Calculated properties

When the aqueous cleavage of the Sn-O bond of Sn(CH3)(OH)2-OSn(OH)2CH3 (a cluster model of a tin-oxo resist) by HF2⁻ (3 further explicit waters, etchant at 1 mol/L, a path on which the metal first binds the new group) is calculated with ωB97M-V/C-PCM//B3LYP-D4 (remark: this method missed its lab check; the metal has fewer neighbors than in many solids, so may react far more easily than its film; the metal may hold too few waters; ωB97M-V's barriers on metals are below measured ones; forms with a further bridge, which can be much lower, were left out), the Gibbs energy barrier at 25 °C (largest rise from the reactants or any minimum reached first) is 36.0 kJ/mol and the log10 of the Eyring rate per bond in s⁻¹ (25 °C, 1 mol/L of etchant) is 6.5.

We ran ωB97M-V/C-PCM//B3LYP-D4 on the aqueous cleavage of the Si-O bond of Si(CH3)3-OSi(CH3)2(OSi(CH3)3) by OH⁻ (extra explicit waters: 3, etchant: 1 M, mechanism: associative) (remark: this method missed its lab check) and found that its Gibbs energy barrier at 25 °C (largest rise from the reactants or any minimum reached first) is 85.7 kJ/mol and its log10 of the Eyring rate per bond in s⁻¹ (25 °C, 1 mol/L of etchant) is -2.2.

When the aqueous oxidation of the Si-Si bond of Si(OSiH3)(SiH3)(OH)-SiH3 (a cluster model of silicon with oxygen) by peracetic acid (+3 explicit H2O, 1 M etchant, 1-step oxidation, alternative to the lowest route found) is calculated with PBE0-D3(BJ)/SMD//B3LYP-D4 (remark: this method missed its lab check), the Gibbs energy barrier at 25 °C (largest rise from the reactants or any minimum reached first) is 75.5 kJ/mol.

When the aqueous cleavage of the Ge-Si bond of Ge(OSiH3)2(SiH3)-SiH3 (a cluster model of SiGe under its native oxide) by F⁻ (extra explicit waters: 3, etchant: 1 M, mechanism: associative) is calculated with LC-ωPBE-D3(BJ)/SMD//B3LYP-D4 (remark: this method missed its lab check; B3LYP-D4 and ωB97M-V disagree, so the saddle may be misplaced; ωB97M-V's barriers for Ge and SiGe are far above those from measured etch rates), the Gibbs energy barrier at 25 °C (largest rise from the reactants or any minimum reached first) is 152.0 kJ/mol and the log10 of the Eyring rate per bond in s⁻¹ (25 °C, 1 mol/L of etchant) is -13.8.

When the aqueous cleavage of the P-O bond of PO(OH)2-OPO(OH)2 (a cluster model of phosphosilicate glass) by F⁻ (3 further explicit waters, etchant at 1 mol/L, an alternative to the lowest path found, dissociative path) is calculated with PBE0-D3(BJ)/SMD//B3LYP-D4 (remark: this method missed its lab check; rough, as a constrained structure stands in for a saddle), the Gibbs energy barrier at 25 °C (largest rise from the reactants or any minimum reached first) is 111.7 kJ/mol.

When the aqueous cleavage of the Si-H bond of SiH3-H by F⁻ (3 further explicit waters, etchant at 1 mol/L, associative path) is calculated with ωB97M-V/C-PCM//B3LYP-D4 (remark: this method missed its lab check), the Gibbs energy barrier at 25 °C (largest rise from the reactants or any minimum reached first) is 101.9 kJ/mol and the log10 of the Eyring rate per bond in s⁻¹ (25 °C, 1 mol/L of etchant) is -5.1.

When OH⁻ attack on SiH2(SiH3)-H (a cluster representing silicon) with Si–H cleavage in water (extra explicit waters: 3, etchant: 1 M, mechanism: associative, path: alternative to the lowest found) is calculated with DLPNO-CCSD(T)/CBS//B3LYP-D4 plus ωB97M-V/SMD solvation (remark: this method missed its lab check), the Gibbs energy barrier at 25 °C (largest rise from the reactants or any minimum reached first) is 89.3 kJ/mol.

When the aqueous Si(CH2SiH3)2(OH)-CH2SiH3 + F⁻ reaction (Si-C cleavage, SiC or SiCO cluster model) (extra explicit waters: 3, etchant: 1 M, mechanism: associative) is calculated with r2SCAN-D4/SMD//B3LYP-D4 (remark: this method missed its lab check), the Gibbs energy barrier at 25 °C (largest rise from the reactants or any minimum reached first) is 138.6 kJ/mol and the log10 of the Eyring rate per bond in s⁻¹ (25 °C, 1 mol/L of etchant) is -11.5.

We ran ωB97M-V/SMD//B3LYP-D4 on the aqueous cleavage of the Si-Si bond of Si(SiH3)(OH)2-SiH3 (a cluster model of silicon) by F⁻ with NH4⁺ (3 further explicit waters, etchant at 1 mol/L, its parts already together, an alternative to the lowest path found, associative path) (remark: this method missed its lab check) and found that its Gibbs energy barrier at 25 °C (largest rise from the reactants or any minimum reached first) is 43.9 kJ/mol.

When germanium–hydrogen bond cleavage by HF in aqueous media for germanium modeled as a Ge(GeH3)3–H cluster (3 extra explicit H2O, [etchant] = 1 M, direct route, no adduct) is calculated with ωB97M-V/C-PCM//B3LYP-D4 (remark: this method missed its lab check; ωB97M-V's barriers for Ge and SiGe are far above those from measured etch rates), the Gibbs energy barrier at 25 °C (largest rise from the reactants or any minimum reached first) is 172.9 kJ/mol and the log10 of the Eyring rate per bond in s⁻¹ (25 °C, 1 mol/L of etchant) is -17.5.

When the aqueous cleavage of the Sn-O bond of Sn(OH)3-OGa(OH)2(H2O) (a cluster model of an oxide of In, Ga, Zn or Sn, such as IGZO or ITO) by HF2⁻ (3 further explicit waters, etchant at 1 mol/L, an alternative to the lowest path found, a path on which the metal first binds the new group) is calculated with PBE0-D3(BJ)/SMD//B3LYP-D4 (remark: this method missed its lab check; the metal has fewer neighbors than in many solids, so may react far more easily than its film; the metal may hold too few waters; ωB97M-V's barriers on metals are below measured ones; forms with a further bridge, which can be much lower, were left out), the Gibbs energy barrier at 25 °C (largest rise from the reactants or any minimum reached first) is 43.8 kJ/mol.

We ran LC-ωPBE-D3(BJ)/SMD//B3LYP-D4 on the Si–H bond-breaking reaction of Si(OSiH3)2(SiH3)–H, a cluster model for native SiO_x on Si, with HF2⁻(aq) (extra explicit waters: 3, etchant: 1 M, mechanism: associative) (remark: this method missed its lab check; a lower path may exist) and found that its Gibbs energy barrier at 25 °C (largest rise from the reactants or any minimum reached first) is 100.2 kJ/mol and its log10 of the Eyring rate per bond in s⁻¹ (25 °C, 1 mol/L of etchant) is -4.8.